{"compound": "Al8Cu2RhTi", "space_group": "P422", "method": "DFT-PBEsol", "heat of formation [eV per atom]": -0.24}
{"compound": "AlInO6Zn3", "space_group": "R3m", "method": "SCAN", "remark": "doubtful: it includes the strain energy of another functional's geometry", "heat of formation [eV per atom]": -1.85}
{"compound": "Mo2S8VW", "space_group": "Imm2", "method": "PBE+D3(BJ)", "heat of formation [eV per atom]": -1.00}
{"compound": "CuAlW2O8", "space_group": "C2/c", "method": "DFT (r2SCAN)", "remark": "doubtful: it includes the strain energy of another functional's geometry", "heat of formation [eV per atom]": -2.28}
{"compound": "In4TeSe2S", "space_group": "P3m1", "system": "P3m1 order with 12% unlike pairs", "method": "DFT (LDA)", "remark": "doubtful: it includes the strain energy of another functional's geometry", "heat of formation [eV per atom]": -0.43}
{"compound": "AuNaO", "space_group": "P4/mmm", "method": "DFT-PBE", "heat of formation [eV per atom]": -0.66}
{"compound": "NbP2Ta", "space_group": "P3m1", "method": "WC", "remark": "doubtful: it includes the strain energy of another functional's geometry", "heat of formation [eV per atom]": -0.16}
{"compound": "AgLiO", "space_group": "Cmme", "method": "DFT-PBEsol", "heat of formation [eV per atom]": -0.92}
{"compound": "delta-WN", "space_group": "P-6m2", "method": "DFT-PBE", "heat of formation [eV per atom]": -0.27, "expt.": "formation enthalpy = -24.5 kJ/mol (δ, WC-type, 298 K)"}
{"compound": "MgO2Zn", "space_group": "P3m1", "system": "P3m1 chemical order, 17% hetero-pairs", "method": "DFT-PBEsol", "heat of formation [eV per atom]": -2.07}
{"compound": "BiGe2InSe5", "space_group": "P3m1", "method": "DFT-PBEsol", "remark": "doubtful: it includes the strain energy of another functional's geometry", "heat of formation [eV per atom]": -0.35}
{"compound": "HLiO6P2", "space_group": "R32", "method": "DFT-PBEsol", "heat of formation [eV per atom]": -1.61}
{"compound": "AsCa6N2P", "space_group": "P4/mmm", "method": "DFT-PBEsol", "heat of formation [eV per atom]": -1.13}
{"compound": "SSeSn", "space_group": "P3m1", "system": "P3m1 chemical order, 10% hetero-pairs", "method": "DFT (LDA)", "remark": "doubtful: it includes the strain energy of another functional's geometry", "heat of formation [eV per atom]": -0.39}
{"compound": "B6EuFe6Mn6", "space_group": "R-3m", "method": "PBE+U", "heat of formation [eV per atom]": -0.19}
{"compound": "NbO6Pb2Sn", "space_group": "P4/mmm", "method": "optB86b-vdW", "remark": "doubtful: it includes the strain energy of another functional's geometry", "heat of formation [eV per atom]": -1.87}
{"compound": "Al2AsInP4", "space_group": "P3m1", "method": "DFT-PBEsol", "heat of formation [eV per atom]": -0.20}
{"compound": "N7Sc4Y3", "space_group": "Cm", "method": "LAK", "remark": "doubtful: it includes the strain energy of another functional's geometry", "heat of formation [eV per atom]": -1.96}
{"compound": "Ag6GdGe4", "space_group": "Amm2", "method": "PBE+U", "heat of formation [eV per atom]": -0.02}
{"compound": "Ti2VMoSi4", "space_group": "Pmm2", "method": "vdW-DF-cx", "heat of formation [eV per atom]": -0.43}
{"compound": "HfNW", "space_group": "P31m", "method": "DFT (LDA)", "heat of formation [eV per atom]": -1.09}
{"compound": "C2Ge3Si", "space_group": "P3m1", "method": "DFT-PBEsol", "remark": "doubtful: it includes the strain energy of another functional's geometry", "heat of formation [eV per atom]": 0.36}
{"compound": "MoN2Ti", "space_group": "P-3m1", "method": "DFT (r2SCAN)", "remark": "doubtful: it includes the strain energy of another functional's geometry", "heat of formation [eV per atom]": -1.08}
{"compound": "HfMoTe4", "space_group": "P-6m2", "method": "rev-vdW-DF2", "heat of formation [eV per atom]": -0.43}
{"compound": "PtNi3Sn4", "space_group": "R3m", "method": "DFT (LDA)", "heat of formation [eV per atom]": -0.23}
{"compound": "W2N (ditungsten nitride)", "space_group": "I41/amd", "method": "PBE+rVV10L", "remark": "doubtful: it includes the strain energy of another functional's geometry", "heat of formation [eV per atom]": -0.14, "expt.": "W2N (Fm-3m): formation enthalpy = -17.2 kcal/mol (298 K)"}
{"compound": "Sn2CO6", "space_group": "C222", "method": "MACE-MPA-0+D3(BJ) (machine-learned potential)", "remark": "doubtful: it relaxed to a cell whose proportions differ from the given one's by over 8%", "heat of formation [eV per atom]": -1.25}
{"compound": "O7SeZn4", "space_group": "F-43m", "method": "DFT-PBEsol", "remark": "doubtful: it includes the strain energy of another functional's geometry", "heat of formation [eV per atom]": -0.98}
{"compound": "Ga4SbP4As", "space_group": "R3m", "method": "DFT (r2SCAN)", "remark": "doubtful: it includes the strain energy of another functional's geometry", "heat of formation [eV per atom]": -0.24}
{"compound": "CHfNZr", "space_group": "R3m", "method": "WC", "remark": "doubtful: it includes the strain energy of another functional's geometry", "heat of formation [eV per atom]": -1.52}
{"compound": "InN2Sc", "space_group": "Cm", "method": "DFT (r2SCAN)", "remark": "doubtful: it includes the strain energy of another functional's geometry", "heat of formation [eV per atom]": -1.02}
{"compound": "InN4Sc3", "space_group": "Pm-3m", "method": "PET-MAD-S 1.6 (machine-learned potential)", "heat of formation [eV per atom]": -1.64}